Crystal, Space group, System, Method, Remark, Result
amorphous InGaZnO4 of low density (4.75 g/cm³), -, "O atom (bonded to 1 In and 2 Ga; 3.34 Å from the defect) at an O vacancy (charge 0; the missing O was bonded to 1 In, 1 Ga and 2 Zn; nearest metals Zn at 2.1 Å, Ga at 2.2 Å, In at 2.3 Å, Zn at 2.4 Å and Zn at 3.0 Å)", r²SCAN, such values missed their lab check; a learned potential made the glass, electric quadrupole coupling constant C_Q of the O-17 nucleus 6.14 MHz; electric field gradient asymmetry parameter 0.04
bare β-Si3N4(0001), -, "etch step *NH2 + *NH → *N + NH3(g) (NH3 forming from NH2 and a neighbouring NH; once the site has reacted with 3 HF), 1.50 nm² cell", HSE06-D3(BJ)//r²SCAN+rVV10, "not checked against measurements; the surface is metastable, as it has a lower form", energy of the desorbed gaseous product relative to its adsorbed state 2.54 eV
α-cristobalite SiO2(101) surface with a single-silanol density of 4.9 nm⁻², -, "reaction O-AlMe2* + H2O → O-AlMe(OH)* + CH4 (co-reactant's ligand exchange; following O-H* + AlMe3 → O-AlMe2* + CH4; the grafted Al is bonded to one O and one OH of the surface), 1.63 nm² supercell", HSE06-D3(BJ)//r²SCAN+rVV10, r2SCAN+rVV10 missed its lab check on barriers, "Ea from the adsorbed state 0.85 eV; transition-state energy relative to the separated reactants -0.10 eV; Ea,rev (from adsorbed products) 1.05 eV"
amorphous HfO2 with 6.7 OH per nm², -, "reaction [C5H7O2]* + HfCp(NMe2)3 → NMe2* + [C5H7O2]Hf(C5H5)(NMe2)2* (HfCp(NMe2)3 = (cyclopentadienyl)tris(dimethylamido)hafnium) at a full inhibitor layer of acetylacetone (enol) (bound by Hacac + OH* → C5H7O2* + H2O; 3.3 per nm²), less one molecule per cell,, 1.19 nm² cell", rev-vdW-DF2//r²SCAN+rVV10, "not checked against measurements; a higher saddle may lie on the way; from a constrained structure, not a true saddle; one patch of a glass that a learned potential made", transition-state energy relative to the separated reactants 2.21 eV; activation barrier relative to the adsorbed state 2.85 eV
zinc-blende AlAs, F-43m, "Ti on Al's site, charge +1, no free-carrier scattering, 1e20 defects/cm³", HSE06 (partly with r²SCAN force constants) + T-matrix and Boltzmann transport, the same calculation in r2SCAN missed its lab check on dopants that give free carriers; the defect's scattering is probably a little low, reduction in lattice thermal conductivity at 300 K 56 %; increase in inverse thermal conductivity at 300 K 13 m K/kW
alpha-aluminium oxide, -, "N–N defect pair (N_O–N_O), charge +1, spin 1/2, about C1 symmetry, nucleus: Al with 5 O at 1.84 to 1.99 Å and 1 N at 1.93 Å, 1.93 Å from the atom with the most spin", r²SCAN on HSE06 geometries, the isotropic part lacks core polarization, ²⁷Al isotropic hyperfine coupling constant -15.6 MHz; ²⁷Al anisotropic hyperfine constant b (A∥ = a + 2b) 1.26 MHz
amorphous Ga2O3, -, "Ga atom (neighbours O at 1.77, 1.82, 1.85 and 1.88 Å; nearest metal Ga at 2.75 Å; 4.29 Å from the defect) at an O vacancy holding one H (charge 0; as H on metal; the missing O was bonded to 3 Ga; nearest metals Ga at 1.8 Å, Ga at 1.9 Å, Ga at 2.1 Å, Ga at 3.1 Å and Ga at 3.3 Å)", LAK on r²SCAN geometries, a learned potential made the glass; this form is never the stable one in HSE06, s-projected atomic spin population (PAW sphere) 0.003 electrons; l = 1 projected spin population in the atom's PAW augmentation sphere 0.000 electrons; on-site d spin population (PAW sphere) 0.002 electrons
TiHCpCl2 adsorbed on Al-terminated Al3Ti(110), -, -, RPBE//rev-vdW-DF2, the same calculation in rev-vdW-DF2 missed its lab check, "reaction energy to form it from solid titanium and gaseous CH4, HCl and H2 2.62 eV"
"AlMe2Cl adsorbed on hydroxylated tetragonal SrTiO3(001), SrO-ended, with 3.3 OH that bridge two Sr and 3.3 lattice OH per nm²", -, associative (non-dissociative) adsorption at 0.83 nm⁻², ωB97M-V//r²SCAN+rVV10, "not checked against measurements; partly dissociated, with a bond stretched by over 18%; the real surface's reconstruction is left out; the surface is metastable, as it has a lower form", "adsorption energy relative to half a free dimethylaluminium chloride molecule, [AlMe2Cl]2 -2.54 eV"
cleavage of the Al–N bond by H3PO4 in water for the Al(OH)2(H2O)-NHAl(OH)2(H2O) cluster model of AlN, -, "explicit solvation by 3 further H2O, 1 mol dm⁻³ etchant, mechanism in which the metal first coordinates the new ligand", B3LYP-D4/C-PCM, "this method missed its lab check; the metal has fewer neighbors than in many solids, so may react far more easily than its film; the metal may hold too few waters; ωB97M-V's barriers on metals are below measured ones; forms with a further bridge, which can be much lower, were left out", increase in Gibbs energy at 25 °C across the pair of points setting the barrier in ωB97M-V 57.1 kJ/mol
the gas-phase dissociative ionization e⁻ + CBr2I2 → CBrI2⁺ + Br + 2 e⁻, -, -, CCSD(T)//ωB97X-D3(BJ), -, thermodynamic threshold (T = 0 K) 9.75 eV
Ca + Tl system (two neutral atoms in free space), -, "lowest-energy electronic solution found, vs. two non-interacting atoms", scalar-relativistic ωB97M-V, not checked against measurements, interaction potential at an internuclear distance of 0.7 Å 737.3 eV; interaction potential at an internuclear distance of 0.8 Å 445.4 eV; interaction potential at an internuclear distance of 0.9 Å 280.5 eV
the aqueous cleavage of the Zr-O bond of Zr(OH)3-OSi(OH)3 (a cluster model of a silicate of Zr) by H2O2 (keeping its O-O bond), -, "3 further explicit waters, etchant at 1 mol/L, a path on which the metal first binds the new group", ωB97M-V/C-PCM//B3LYP-D4, "this method missed its lab check; the change with temperature is unreliable; the metal has fewer neighbors than in many solids, so may react far more easily than its film; the metal may hold too few waters; ωB97M-V's barriers on metals are below measured ones; forms with a further bridge, which can be much lower, were left out", decadic logarithm of the Eyring–Polanyi rate per bond in s⁻¹ at 80 °C with etchant at 1 mol dm⁻³ 4.2
gas-phase dissociative electron attachment e⁻ + 4-NCC6H4NH2 → C7H5N2⁻ (SMILES N#Cc1ccc([NH])cc1) + H, -, parent molecule: 4-aminobenzonitrile, B2GP-PLYP-D3(BJ)//ωB97X-D3(BJ), not checked against measurements, thermodynamic threshold (T = 0 K) 1.47 eV
gaseous Mo(OSiH2OSiH2OH)Cl4, -, -, ωB97M-V//ωB97X-D3(BJ), -, multiplicity of the most stable spin state 2
"dissociative attachment of a free electron to TeHCl (gas phase, products TeH⁻ and Cl)", -, -, ωB97M-V//ωB97X-D3(BJ), not checked against measurements, thermodynamic threshold (T = 0 K) 0.49 eV
"GaAs(100)-(2×2), ending in As dimers with one H each", -, -, r²SCAN ΔSCF on r²SCAN+rVV10 geometries, "its lab check passed, but had no case like this; its calibration, in a metal, may not carry over", "EB(Ga 2p3/2) (interior site ~6 Å deep, E_vac = 0, calibrated to one experimental line) 1121.48 eV; EB(As 3d5/2) (interior site ~6 Å deep, E_vac = 0, calibrated to one experimental line) 45.49 eV"
copper, -, "interstitial B, at the global minimum of its migration energy profile", RPBE, the same calculation in PBEsol missed its lab check, isotropic elastic dipole (positive for lattice expansion) 8.0 eV
gas-phase reaction W(O)Me4 → W(O)Me3 + Me, -, -, a collision-limit estimate on PBE0-D3(BJ), not checked against measurements, "log10(k∞,max/s⁻¹) at 200 °C -0.6; log10(k∞,max/s⁻¹) at 300 °C 2.9; log10(k∞,max/s⁻¹) at 400 °C 5.3"
gas-phase dissociation ZnEt2(OMe2)⁺ → ZnEt2 + Me2O⁺, -, -, ωB97M-V//ωB97X-D3(BJ), not checked against measurements, energy change on dissociation at 0 K 2.65 eV
Rb + Cs system (two neutral atoms in free space), -, "lowest state found, head-on (180° c.m. scattering), c.m. energies", scalar-relativistic MP2, not checked against measurements, internuclear separation at closest approach for E = 1000 eV 0.703 Å; internuclear separation at closest approach for E = 3000 eV 0.4942 Å
second transition state in the aqueous cleavage of the Ti-N bond of Ti(OH)3-NH2 (a cluster model of the oxidised surface of a nitride of Ti) by HF, -, "3 further explicit waters, etchant at 1 mol/L, a path on which the metal first binds the new group; at this point: Ti-N breaks", ωB97M-V/SMD//B3LYP-D4, -, Wiberg bond order (WBO) of the titanium–nitrogen bond to the leaving group 0.06; charge of the central Ti in Knizia's intrinsic atomic orbital scheme 1.55 e; partial charge on the leaving nitrogen from intrinsic atomic orbital analysis -0.86 e
"Si(111) capped by a monolayer of H, one on each topmost Si", -, "etch step (*Si)GeF3 + HF(g) + H2O(g) → *SiH + GeF4(g) + H2O(g) (HF breaking the last Ge-Si back bond, with H2O as the proton's relay), 1.15 nm² supercell", HSE06-D3(BJ)//r²SCAN+rVV10, r2SCAN+rVV10 missed its lab check on barriers, Ea from the adsorbed state 2.13 eV; transition-state energy relative to the separated reactants 1.26 eV; reverse activation barrier relative to the adsorbed products 1.41 eV
rutile titania, P42/mnm, interstitial Mg, r²SCAN, a lower state may be missing, unpaired electron count at charge +2 0.0; unpaired electron count at charge +1 1
the fcc Cu(001) / Si-terminated C11b MoSi2(001) junction, -, "listed from the bottom up, matched at 8:5 surface cells, strained by up to 0.1%, each crystal's close-packed rows turned from the last one's by 18°", RPBE, the same calculation in r2SCAN missed its lab check; an idealized interface, Wad (MoSi2 on Cu) 2.26 J/m²
amorphous Ga-Zn oxide (Ga:Zn = 1:5), -, "O atom (bonded to 1 Ga and 3 Zn; 3.89 Å from the defect) at interstitial H (charge -1; as a hydroxyl; nearest metals Zn at 2.2 Å, Ga at 2.3 Å, Zn at 2.5 Å, Zn at 2.6 Å and Zn at 2.7 Å)", LAK on r²SCAN geometries, "such values missed their lab check; a learned potential made the glass; metals trap two of the electrons, and in HSE06 such forms are almost never as stable as charge +1; includes a lasting rearrangement of the glass", electric quadrupole coupling constant C_Q of the O-17 nucleus 3.63 MHz
Ru, P63/mmc, "jump of one solute Mn atom into a neighboring Ru vacancy, 2.7 Å jump with fractional vector 1, 1, 0", PBEsol + a wind-force scattering model, the same calculation in r2SCAN missed its lab check; the calculated sign isn't robust; its sign is often wrong in transition metals, electron-wind coefficient K = Z*_wind ρ for current along the jump (negative for a push along the electron flow) 14 uOhm cm
"4H-SiC(0001), with one H on each top Si atom, after adsorbing 12.2 O per nm²", -, "removal of one surface atom as SiO(g), 0.98 nm² supercell", RPBE//r²SCAN+rVV10, "not checked against measurements; a rebuilt layer, which a real surface needn't reach; an upper bound; on the hexagonally stacked one of this polytype's two terraces", "removal energy at the easiest site found, with any ligands taken from the surface 9.70 eV"
gas-phase dissociative electron attachment e⁻ + FeCp(OH) → FeCp⁻ + OH, -, -, ωB97M-V//ωB97X-D3(BJ), not checked against measurements, thermodynamic threshold (T = 0 K) 3.76 eV
Σ61 (954)[-111] symmetric tilt grain boundary in fcc Ir, -, -, r²SCAN, not checked against measurements, W_sep (work of separation) 4.55 J/m²
reaction Ru(chd)(CO)3(g) + 6 Al(C2H5)3(g) → RuAl6(s) + C6H6(g) + 9 C2H4(g) + 9 C2H6(g) + 3 CO(g) + H2(g), -, "chd: 1,3-cyclohexadiene", optB88-vdW//rev-vdW-DF2, "this method missed its lab check, putting depositions too far uphill", "ZPE-uncorrected reaction energy (electronic energies only) 2.21 eV; ΔG_rxn (200 °C, each gas at 1 bar) -8.13 eV; ΔG_rxn (300 °C, each gas at 1 bar) -10.11 eV; ΔG_rxn (400 °C, each gas at 1 bar) -12.04 eV"
aluminium nitride, -, Pb atom occupying an Al lattice site, HSE06, "spin-orbit coupling matters here, and is left out; a charge may not be stable; the host's gap may be too narrow; this method missed its lab check", donor level (1+/0) above Ev 3.48 eV; donor level (1+/0) below Ec 2.12 eV; acceptor level (0/1−) above Ev 3.62 eV; acceptor level (0/1−) below Ec 1.98 eV